Relaxed structures from a DFT study of Ge on In's site at the P core of the 90° Shockley partial in InP (F-43m)

They can include metastable forms and reference structures, such as a clean host or a free molecule. Learned potentials proposed many of the starting structures, and made any amorphous part.

The defect in the dipole's cell (GeIn287P288, charge -1), relaxed in r2SCAN:
576
Lattice="20.4103 -20.5032 0.021 22.9027 20.5032 -0.0398 0 0 16.707" pbc="T T T"
P 11.417 -10.669 0.023
P 28.348 -7.261 0.009
In 8.951 -6.365 0.016
P 30.792 -3.911 0.034
P 37.699 -3.933 0.008
P 8.852 -3.811 0.015
In 3.964 -2.976 0.007
In 18.931 -2.985 -0.005
P 19.366 -0.451 -0.009
In 1.108 0.428 0.003
In 8.186 0.412 0.034
P 36.877 2.933 -0.006
P 22.073 2.991 -0.01
In 17.377 3.902 -0.004
In 24.49 3.865 -0.013
P 17.441 6.444 0.008
P 24.599 6.422 -0.004
P 31.884 6.355 0.039
In 34.307 7.249 -0.006
In 19.83 7.283 -0.001
In 27.02 7.266 0.002
P 19.841 9.833 0.009
P 27.053 9.828 -0.003
In 15.03 10.629 0.044
In 22.234 10.694 -0.006
In 29.472 10.685 0.009
P 29.44 13.248 -0.013
P 22.185 13.252 -0.009
In 17.374 14.019 -0.003
In 24.587 14.106 -0.017
P 24.456 16.663 -0.036
In 19.639 17.49 -0.026
P 3.533 -0.438 0.066
In 31.867 3.773 0.111
P 14.997 13.173 0.091
In 14.547 0.594 0.195
In 33.179 -3.102 0.286
P 33.932 -0.626 0.904
In 12.057 0.597 1.461
P 36.005 -0.635 1.744
P 12.754 -3.717 1.927
In 12.672 -6.295 2.029
P 30.053 -0.508 2
In 25.394 0.442 1.987
In 40.845 0.447 2.04
P 11.426 3.038 2.012
In 6.758 3.901 2.03
In 13.785 3.951 2.043
In 9.07 7.289 2.027
P 22.84 20.057 2.047
P 17.624 -17.507 2.09
In 20.036 -16.647 2.094
P 19.915 -14.093 2.092
P 27.086 -14.058 2.064
In 15.031 -13.267 2.098
In 22.324 -13.239 2.089
P 15.038 -10.687 2.092
P 22.29 -10.683 2.085
P 29.455 -10.677 2.07
In 31.872 -9.896 2.086
In 10.216 -9.762 2.116
In 17.467 -9.823 2.092
In 24.693 -9.819 2.083
P 31.846 -7.363 2.07
P 17.52 -7.257 2.095
P 24.73 -7.264 2.074
P 10.231 -7.176 2.103
In 19.95 -6.405 2.083
In 27.138 -6.427 2.067
P 27.228 -3.865 2.075
P 5.223 -3.814 2.107
P 20.101 -3.844 2.093
In 36.508 -3.152 2.107
In 29.631 -3.058 2.093
In 22.529 -2.97 2.075
In 7.646 -2.911 2.141
In 15.281 -2.925 2.058
P 15.908 -0.439 2.118
P 22.951 -0.428 2.055
In 4.784 0.433 2.131
In 18.281 0.427 2.107
P 4.393 2.979 2.07
P 18.507 2.984 2.085
P 25.711 2.992 2.062
In 35.542 3.717 2.081
In 28.167 3.818 2.068
In 20.899 3.855 2.084
P 35.509 6.316 2.07
P 21.005 6.412 2.09
P 28.245 6.389 2.081
P 13.836 6.484 2.074
In 30.678 7.237 2.132
In 16.242 7.264 2.097
In 23.404 7.282 2.087
P 16.245 9.806 2.123
P 23.436 9.841 2.087
P 30.707 9.82 2.097
In 18.631 10.662 2.099
In 25.846 10.699 2.084
P 18.581 13.214 2.097
P 25.812 13.261 2.076
In 20.965 14.083 2.081
In 28.228 14.129 2.079
P 20.84 16.641 2.063
In 23.225 17.511 2.052
In 34.225 -6.557 2.231
P 7.238 -0.374 2.251
P 33.033 2.879 2.251
P 34.164 -4.011 2.414
In 32.353 0.405 2.65
P 12.321 -0.417 3.853
In 28.834 0.422 4.03
In 37.079 0.421 3.991
P 13.86 -7.183 4.149
In 11.647 -2.881 4.088
P 26.448 -0.441 4.127
P 39.562 -0.439 4.058
P 14.92 2.98 4.12
P 7.876 3.105 4.141
In 39.287 3.836 4.131
In 10.268 3.94 4.111
P 10.258 6.479 4.117
P 24.438 16.648 4.145
In 19.634 17.523 4.137
P 21.228 -17.519 4.181
In 23.63 -16.659 4.183
P 16.276 -14.106 4.18
P 23.508 -14.105 4.178
In 18.698 -13.247 4.178
In 25.905 -13.248 4.17
P 11.422 -10.68 4.195
P 18.678 -10.688 4.176
P 25.857 -10.697 4.171
In 28.259 -9.873 4.161
In 13.836 -9.767 4.171
In 21.093 -9.831 4.173
P 21.139 -7.273 4.167
P 28.248 -7.331 4.163
In 30.662 -6.597 4.153
In 16.312 -6.364 4.178
In 23.547 -6.404 4.156
In 9.031 -6.234 4.195
P 30.637 -4.072 4.176
P 37.703 -3.908 4.21
P 16.432 -3.801 4.188
P 23.688 -3.847 4.163
P 9.067 -3.629 4.199
In 3.938 -2.989 4.186
In 18.901 -2.965 4.174
In 26.098 -2.991 4.162
P 3.538 -0.447 4.174
P 19.366 -0.434 4.233
In 1.133 0.433 4.152
In 14.717 0.407 4.193
In 21.797 0.436 4.174
P 29.358 2.946 4.182
P 22.089 2.988 4.165
P 36.848 2.967 4.15
In 17.31 3.833 4.165
In 24.506 3.857 4.153
P 31.881 6.35 4.244
P 17.406 6.391 4.186
P 24.617 6.421 4.166
In 34.31 7.235 4.164
In 12.656 7.288 4.169
In 19.8 7.25 4.177
In 27.036 7.281 4.165
P 12.642 9.823 4.18
P 19.825 9.806 4.184
P 27.081 9.851 4.166
In 15.048 10.612 4.219
In 22.219 10.677 4.176
In 29.503 10.733 4.176
P 22.17 13.235 4.17
P 29.51 13.315 4.161
In 17.392 14.037 4.195
In 24.572 14.093 4.162
In 31.851 3.768 4.333
P 15.028 13.15 4.28
In 8.36 0.588 4.381
In 32.927 -3.138 4.492
P 32.252 -0.641 5.128
In 10.847 0.59 5.652
P 30.172 -0.633 5.945
P 36.121 -0.506 6.138
In 40.816 0.43 6.148
In 25.364 0.461 6.243
P 11.432 3.038 6.176
In 13.821 3.864 6.226
In 28.131 3.858 6.241
P 13.831 6.42 6.247
In 9.07 7.277 6.219
P 25.802 13.242 6.247
In 28.216 14.106 6.243
P 20.832 16.651 6.23
In 23.219 17.521 6.23
P 22.848 20.072 6.194
P 17.599 -17.519 6.263
In 20.018 -16.662 6.267
P 19.902 -14.105 6.27
P 27.083 -14.066 6.272
In 22.313 -13.251 6.267
In 15.072 -13.224 6.269
P 15.053 -10.657 6.256
P 22.277 -10.693 6.265
P 29.451 -10.684 6.256
In 31.855 -9.876 6.293
In 10.219 -9.765 6.282
In 17.481 -9.815 6.263
In 24.678 -9.83 6.257
P 17.525 -7.256 6.252
P 24.698 -7.276 6.25
P 31.843 -7.34 6.264
P 10.233 -7.179 6.279
In 27.106 -6.461 6.252
In 19.948 -6.404 6.251
In 12.674 -6.298 6.263
P 27.19 -3.901 6.263
P 5.202 -3.844 6.265
P 20.104 -3.849 6.251
P 12.743 -3.714 6.269
In 29.587 -3.132 6.253
In 36.501 -3.058 6.282
In 22.529 -2.977 6.252
In 7.614 -2.919 6.265
In 15.251 -2.909 6.299
P 6.992 -0.432 6.316
P 22.957 -0.438 6.259
In 4.623 0.425 6.298
In 18.124 0.432 6.307
P 4.382 2.982 6.258
P 18.485 2.977 6.257
P 25.692 3.007 6.252
In 20.891 3.84 6.25
In 35.636 3.84 6.281
In 6.758 3.889 6.256
P 21 6.401 6.262
P 28.234 6.418 6.262
P 35.557 6.402 6.255
In 16.226 7.248 6.277
In 23.403 7.267 6.254
In 30.666 7.266 6.308
P 16.235 9.797 6.311
P 23.434 9.827 6.26
P 30.703 9.84 6.272
In 18.627 10.647 6.274
In 25.844 10.682 6.255
P 18.585 13.199 6.28
In 20.963 14.091 6.257
In 34.231 -6.539 6.382
P 15.661 -0.373 6.416
P 33.218 2.935 6.433
P 34.188 -3.992 6.494
In 33.839 0.455 6.826
P 10.575 -0.435 8.029
In 29.133 0.441 8.183
In 37.357 0.399 8.171
In 25.896 -13.202 8.346
P 25.87 -10.656 8.347
In 28.274 -9.815 8.336
P 21.122 -7.265 8.346
P 28.291 -7.272 8.334
P 13.895 -7.23 8.328
In 16.336 -6.395 8.349
In 23.529 -6.4 8.334
P 16.486 -3.841 8.344
P 23.69 -3.839 8.342
In 18.933 -2.987 8.348
In 26.101 -2.959 8.344
In 11.272 -2.901 8.26
P 19.368 -0.453 8.344
P 39.744 -0.457 8.282
P 26.647 -0.428 8.255
In 21.773 0.439 8.328
P 36.876 2.934 8.349
P 7.934 2.984 8.323
P 22.075 2.989 8.343
P 29.392 2.984 8.308
P 15.001 3.109 8.338
In 10.295 3.898 8.276
In 24.491 3.865 8.341
In 39.29 3.851 8.326
P 10.255 6.443 8.302
P 24.601 6.421 8.35
In 12.652 7.268 8.335
In 34.308 7.252 8.348
In 22.234 10.693 8.349
P 29.441 13.248 8.34
P 22.181 13.251 8.345
In 24.585 14.104 8.336
P 24.455 16.661 8.318
In 19.633 17.488 8.326
P 21.217 -17.523 8.358
In 23.615 -16.658 8.361
P 16.28 -14.093 8.362
P 23.51 -14.101 8.356
In 18.701 -13.239 8.361
P 11.418 -10.667 8.377
P 18.675 -10.678 8.357
In 13.845 -9.799 8.352
In 21.093 -9.825 8.354
In 30.718 -6.451 8.359
In 8.952 -6.365 8.37
P 30.771 -3.862 8.377
P 37.689 -3.935 8.359
P 8.852 -3.81 8.369
In 3.963 -2.977 8.361
P 3.532 -0.44 8.42
In 1.106 0.426 8.357
In 8.186 0.41 8.388
In 17.377 3.902 8.351
P 17.44 6.444 8.364
P 31.885 6.359 8.394
In 19.83 7.283 8.353
In 27.021 7.265 8.356
P 12.632 9.81 8.363
P 19.84 9.833 8.364
P 27.054 9.827 8.351
In 15.03 10.632 8.4
In 29.473 10.685 8.363
In 17.367 14.017 8.363
In 14.547 0.597 8.549
In 31.868 3.778 8.469
P 14.977 13.18 8.477
In 33.168 -3.094 8.645
P 33.934 -0.622 9.259
In 12.057 0.599 9.815
P 36.006 -0.634 10.098
P 12.755 -3.718 10.281
P 30.056 -0.48 10.349
In 25.396 0.443 10.342
P 17.623 -17.509 10.444
In 20.035 -16.649 10.449
P 19.913 -14.096 10.446
P 27.084 -14.057 10.419
In 22.321 -13.243 10.445
P 15.037 -10.687 10.447
P 22.286 -10.688 10.441
P 29.448 -10.677 10.423
In 17.466 -9.824 10.448
In 24.688 -9.825 10.442
P 24.679 -7.274 10.42
In 19.947 -6.406 10.445
In 27.081 -6.437 10.428
In 12.674 -6.296 10.383
P 27.215 -3.86 10.424
P 20.1 -3.845 10.448
In 22.528 -2.972 10.431
In 15.283 -2.926 10.411
P 22.953 -0.429 10.41
In 40.844 0.445 10.395
P 4.393 2.979 10.424
P 11.425 3.04 10.367
P 18.509 2.982 10.438
P 25.712 2.993 10.416
In 35.542 3.717 10.436
In 28.167 3.821 10.429
In 6.757 3.901 10.385
In 20.901 3.854 10.437
In 13.785 3.952 10.402
P 35.508 6.316 10.424
P 21.006 6.411 10.442
P 28.245 6.391 10.438
P 13.834 6.484 10.443
In 9.068 7.289 10.384
In 23.405 7.28 10.44
P 23.437 9.84 10.44
In 25.846 10.698 10.438
P 25.812 13.26 10.428
In 20.961 14.083 10.435
In 28.228 14.129 10.432
P 20.837 16.641 10.415
In 23.223 17.51 10.405
P 22.84 20.058 10.402
In 15.031 -13.267 10.452
In 31.856 -9.891 10.493
In 10.216 -9.762 10.47
P 31.825 -7.351 10.494
P 17.518 -7.258 10.452
P 10.232 -7.176 10.457
P 5.223 -3.815 10.461
In 36.508 -3.151 10.464
In 29.628 -3.029 10.49
In 7.646 -2.912 10.495
P 15.909 -0.44 10.47
In 4.783 0.433 10.485
In 18.282 0.425 10.46
In 30.678 7.239 10.487
In 16.24 7.267 10.452
P 16.241 9.81 10.478
P 30.707 9.821 10.451
In 18.628 10.662 10.454
P 18.576 13.215 10.459
In 34.211 -6.549 10.646
P 7.237 -0.374 10.606
P 33.035 2.878 10.607
P 34.162 -4.006 10.765
In 32.356 0.404 11.012
Ge 29.994 -6.089 11.352
P 12.321 -0.417 12.207
In 37.079 0.419 12.348
In 11.647 -2.881 12.441
P 39.563 -0.439 12.413
In 28.838 0.419 12.39
P 21.233 -17.514 12.535
In 23.634 -16.651 12.537
P 16.276 -14.106 12.534
P 23.518 -14.097 12.532
In 18.698 -13.247 12.533
In 25.915 -13.227 12.525
P 11.422 -10.68 12.55
P 18.678 -10.688 12.53
P 25.887 -10.674 12.522
In 28.303 -9.851 12.537
In 13.835 -9.767 12.526
In 21.095 -9.832 12.529
P 21.141 -7.273 12.529
P 28.306 -7.307 12.518
P 13.861 -7.183 12.505
In 16.313 -6.365 12.535
In 23.55 -6.407 12.524
In 9.031 -6.234 12.548
P 30.652 -4.145 12.543
P 16.433 -3.801 12.542
P 23.685 -3.849 12.521
In 3.938 -2.988 12.539
In 18.902 -2.966 12.53
In 26.092 -2.989 12.506
P 3.538 -0.445 12.529
P 26.449 -0.439 12.483
In 1.135 0.437 12.505
In 14.717 0.405 12.546
In 21.798 0.435 12.528
P 29.359 2.943 12.542
P 14.922 2.976 12.473
P 22.09 2.987 12.519
P 36.848 2.966 12.505
P 7.876 3.107 12.495
In 17.311 3.833 12.517
In 39.287 3.836 12.486
In 10.267 3.946 12.466
In 24.507 3.856 12.509
P 17.407 6.391 12.538
P 24.617 6.42 12.521
P 10.258 6.484 12.473
In 34.31 7.235 12.519
In 12.651 7.307 12.536
In 19.8 7.251 12.529
In 27.036 7.28 12.522
P 19.826 9.806 12.536
P 27.081 9.85 12.521
In 22.219 10.677 12.528
In 29.502 10.734 12.53
P 22.173 13.235 12.521
P 29.51 13.315 12.514
In 24.573 14.093 12.513
P 24.438 16.649 12.498
In 19.634 17.522 12.491
P 37.704 -3.909 12.563
P 9.067 -3.629 12.553
P 19.366 -0.434 12.587
P 31.88 6.349 12.598
P 12.631 9.835 12.573
In 15.036 10.623 12.571
In 17.379 14.035 12.559
In 8.361 0.59 12.735
In 31.851 3.767 12.688
P 15.021 13.156 12.678
In 32.941 -3.193 12.874
P 32.254 -0.682 13.477
In 10.847 0.591 14.004
P 30.169 -0.68 14.29
P 31.703 -7.198 14.383
P 36.121 -0.514 14.492
In 40.817 0.432 14.502
P 11.432 3.038 14.528
P 22.849 20.075 14.548
P 17.602 -17.517 14.616
In 20.021 -16.659 14.621
P 19.907 -14.101 14.623
P 27.094 -14.054 14.625
In 15.071 -13.225 14.623
In 22.318 -13.246 14.62
P 15.053 -10.658 14.61
P 22.289 -10.687 14.617
P 29.491 -10.667 14.622
In 10.218 -9.766 14.636
In 17.481 -9.815 14.617
In 24.693 -9.823 14.605
In 31.856 -9.691 14.65
P 17.529 -7.255 14.609
P 24.745 -7.27 14.601
P 10.232 -7.179 14.633
In 27.168 -6.455 14.625
In 19.955 -6.405 14.614
In 12.672 -6.298 14.617
P 27.191 -3.899 14.61
P 5.202 -3.844 14.618
P 20.106 -3.849 14.608
P 12.743 -3.715 14.623
In 29.602 -3.188 14.62
In 36.502 -3.068 14.638
In 22.531 -2.978 14.61
In 7.614 -2.918 14.619
P 22.958 -0.438 14.615
In 25.365 0.458 14.599
P 4.386 2.988 14.611
P 18.485 2.978 14.609
P 25.692 3.005 14.609
In 20.891 3.84 14.603
In 35.633 3.835 14.634
In 6.761 3.9 14.609
In 13.822 3.861 14.578
In 28.132 3.852 14.601
P 13.835 6.413 14.597
P 21 6.401 14.614
P 28.234 6.414 14.619
P 35.556 6.398 14.609
In 9.081 7.299 14.576
In 16.227 7.252 14.628
In 23.402 7.267 14.607
P 23.433 9.828 14.613
P 30.702 9.84 14.626
In 18.625 10.645 14.626
In 25.843 10.683 14.609
P 18.597 13.197 14.63
P 25.802 13.243 14.6
In 20.97 14.092 14.609
In 28.216 14.106 14.596
P 20.835 16.653 14.583
In 23.221 17.524 14.583
In 15.25 -2.91 14.653
P 6.992 -0.432 14.669
In 4.625 0.43 14.651
In 18.124 0.432 14.66
In 30.665 7.265 14.662
P 16.235 9.797 14.658
In 34.094 -6.601 14.76
P 15.662 -0.374 14.769
P 33.216 2.924 14.784
P 34.209 -4.03 14.868
In 33.834 0.438 15.169
P 10.574 -0.435 16.381
In 29.142 0.414 16.528
In 37.355 0.397 16.523
In 30.799 -6.508 16.611
In 11.271 -2.901 16.613
P 39.744 -0.455 16.635
P 26.648 -0.435 16.612
In 10.296 3.899 16.629
P 21.219 -17.52 16.711
In 23.617 -16.654 16.715
P 16.281 -14.092 16.715
P 23.515 -14.096 16.709
In 18.704 -13.237 16.713
In 25.901 -13.196 16.696
P 18.68 -10.676 16.709
P 25.879 -10.649 16.7
In 13.844 -9.8 16.706
In 21.098 -9.822 16.704
In 28.287 -9.81 16.686
P 21.149 -7.262 16.702
P 13.894 -7.23 16.681
In 16.335 -6.394 16.702
In 23.567 -6.403 16.688
P 16.485 -3.841 16.698
P 23.699 -3.84 16.699
In 26.109 -2.966 16.692
In 21.771 0.441 16.681
P 7.934 2.986 16.675
P 29.395 2.963 16.663
P 15.003 3.105 16.69
In 39.291 3.851 16.679
P 10.258 6.442 16.655
In 12.651 7.279 16.671
P 12.635 9.816 16.671
